Calculated properties

Within LDA, the neutral v_P defect (site 1 of 3) in Al7As3P3Sb (space group Imm2, no. 44) (28-atom host supercell, chemical potentials taken from the elemental phases) (remark: doubtful: it includes the strain energy of another functional's geometry) is found to have a defect formation enthalpy ΔH_f of 4.0 eV.

Within r2SCAN, the neutral Nb_Al defect (site 6 of 6) in ordered Ta0.25Nb0.75Al3 (space group P2/m, no. 10) (32-atom host supercell, chemical potentials taken from the elemental phases) is found to have a defect formation enthalpy ΔH_f of 1.3 eV.

A neutral Al-on-In antisite in InAl3AsSb3 (space group Amm2) (32-atom cell, from the pure elements) was studied in r2SCAN+rVV10, where its defect formation enthalpy ΔH_f equals -0.1 eV.

The neutral v_Al defect (site 1 of 3) in Al5Rh6Ti (space group Cmmm, no. 65) (36-atom host supercell, chemical potentials taken from the elemental phases) was studied in r2SCAN+rVV10 (remark: doubtful: it includes the strain energy of another functional's geometry), where its defect formation enthalpy ΔH_f equals 2.2 eV.

The neutral Nb_Ru defect (13-fold site) in NbRu3Si2 (space group P4/mmm, no. 123) (24-atom host supercell, chemical potentials taken from the elemental phases) was studied in r2SCAN-L (remark: doubtful: it includes the strain energy of another functional's geometry), where its defect formation enthalpy ΔH_f equals 1.5 eV.

Within r2SCAN, a neutral Ca-on-La antisite in CaLaPt4Sn2 (space group P-6m2) (32-atom cell, from the pure elements) is found to have a defect formation enthalpy ΔH_f of 0.8 eV.

Within PBEsol, the neutral v_Sr defect (10-fold site) in Au2NSr4 (space group I4/mmm, no. 139) (35-atom host supercell, chemical potentials taken from the elemental phases) is found to have a defect formation enthalpy ΔH_f of 1.9 eV.

The neutral v_Ge defect (4-fold site) in Ge2LaPt (space group P2_1/m, no. 11) (32-atom host supercell, chemical potentials taken from the elemental phases) was studied in r2SCAN, where its defect formation enthalpy ΔH_f equals 1.4 eV.

Within HSE06+D3(BJ), a neutral S vacancy (site 2 of 4) in TaSn3S8 (space group P2/m) (24-atom cell, from the pure elements) (remark: doubtful: it includes the strain energy of another functional's geometry) is found to have a defect formation enthalpy ΔH_f of 2.2 eV.

The neutral v_Ge defect (site 4 of 4) in ordered Ge0.6Si0.4 (space group I-4m2, no. 119) (Ge-rich case, periodic cell with 30 atoms) was studied in PBEsol, where its defect formation enthalpy ΔH_f equals 3.4 eV.

The neutral Mg_Au defect (site 1 of 4) in Au9Mg2Mn (space group P4/mmm, no. 123) (24-atom host supercell, chemical potentials taken from the elemental phases) was studied in PBEsol, where its defect formation enthalpy ΔH_f equals -0.8 eV.

The neutral v_Sr defect in AuSr2 (space group Pnnm, no. 58) (Au-rich case, periodic cell with 24 atoms) was studied in PBEsol, where its defect formation enthalpy ΔH_f equals 1.2 eV.